C₉H₂₀Cl₂O₄Ti [No. 2]; r2SCAN+rVV10; oxygen 2p occupation number per atom 4.7; centre of gravity of the occupied O 2p states with respect to the top of the valence band -3.57 eV; chlorine 3p occupation number per atom 5.5; centre of gravity of the occupied Cl 3p states with respect to the top of the valence band -1.38 eV
Cd(SO₂)₂(AsF₆)₂ [No. 43]; DFT (r2SCAN); conduction-band effective mass along a 3.3 m_0; electron effective mass along c 13 m_0
Sr₂Pt₄Zn₃Ga [No. 115]; DFT (r2SCAN); avg. Bader vol. (Sr) 17.8 Å³; avg. Bader vol. (Pt) 25.6 Å³; avg. Bader vol. (Zn) 13.9 Å³; avg. Bader vol. (Ga) 15.1 Å³
Na₂CuAuF₈ [No. 2]; hybrid DFT (HSE06); calculated lowest direct bandgap 3.48 eV; calculated band gap with SOC 3.13 eV; calculated SOC-corrected minimum direct gap 3.18 eV
YFeF₆ [No. 12]; r2SCAN+U+rVV10; energy separation to the next valence band of the same spin 0.15 eV
PdHfF₆ [No. 148]; DFT (r2SCAN); C11 30.6 GPa; C12 -10.2 GPa; C13 15.0 GPa; C33 50.3 GPa; C44 32.6 GPa; C14 -16.3 GPa
HfMn2Pd8 [C2/m]; DFT (r2SCAN); resistivity–mean free path product along the worst axis 26.9 ×10⁻¹⁶ Ω m²
Ca3SiH2 [Cmcm]; hybrid DFT (HSE06); calculated energy band gap 0.81 eV
Ca₂Ni₃RhSi₄ [No. 115]; DFT (r2SCAN); shortest Ni–Si distance 2.33 angstrom; shortest Rh–Si distance 2.37 angstrom; shortest Ca–Ni distance 3.00 angstrom
K₅Te₃ [No. 87]; r2SCAN+rVV10; C16 0.2 GPa
Ga₁₄AlSn [No. 123]; DFT (r2SCAN); hyperbolic spectral bandwidth Δ(ħω) 0.00 eV; mean ε2 over 800–2500 nm (interband only, no Drude term) 63
SrYZn₂ [No. 123]; DFT (r2SCAN); free-carrier plasma frequency 4.13 eV; rms band velocity at the Fermi level 4.76 ×10⁵ m/s; figure of merit ρ0λ 14.7 ×10⁻¹⁶ Ω m²; lowest Drude plasma frequency 2.17 eV; maximum plasma energy ħω_p 4.82 eV; resistivity–mean free path product along the best axis 11.0 ×10⁻¹⁶ Ω m²
LaMg₇Ag₅ [No. 44]; DFT (r2SCAN); C44 16.1 GPa; C55 13.9 GPa; C66 19.0 GPa
Ir₂TaGa [No. 123]; DFT (r2SCAN); DOS(EF) (with SOC) 0.37 per eV per atom
YZrZn₁₀ [No. 47]; DFT (r2SCAN); nearest-neighbour Zn–Zn distance 2.50 angstrom; shortest Zr–Zn distance 2.92 angstrom; shortest Y–Zn distance 3.04 angstrom
La₅Ni₄ [No. 12]; DFT (r2SCAN); La 5d contribution to N(EF) in states per eV per La atom 1.08; La 4f contribution to N(EF) in states per eV per La atom 0.10; Ni 3d contribution to N(EF) in states per eV per Ni atom 0.35